- cubic Y2O3 (space group #206), N on the O site adjacent to N on the O site (N_O–N_O), q = +1, S = 1/2, approximately C2 symmetry: hybrid DFT (HSE06) net unpaired spin on all nitrogen atoms combined 0.89 electrons, net unpaired spin on all oxygen atoms combined 0.02 electrons, net unpaired spin on all yttrium atoms combined 0.09 electrons
- rutile SnO2, N on the O site adjacent to N on the O site (N_O–N_O), spin-1/2 center with charge -1, near-Cs symmetry: r²SCAN on HSE06 geometries net unpaired spin on all nitrogen atoms combined 0.96 electrons, net unpaired spin on all oxygen atoms combined 0.06 electrons, net unpaired spin on all tin atoms combined -0.02 electrons
- beta-Si3N4 (space group #176), Pd on the Si site (Pd_Si), q = 0, S = 1, approximate C1 symmetry: hybrid DFT (HSE06) (remark: the ground state is unsure) net unpaired spin on all nitrogen atoms combined 1.10 electrons, net unpaired spin on all palladium atoms combined 0.83 electrons, net unpaired spin on all silicon atoms combined 0.07 electrons